[r2SCAN meta-GGA] Fe3Zn5 in Cmmm: net moment = 0.9 μB/atom
[r2SCAN meta-GGA] Fe2Rh3Ir4 in C2/m: mean Bader charge (Fe) = 0.71 e, mean Bader charge (Rh) = -0.17 e, mean Bader charge (Ir) = -0.23 e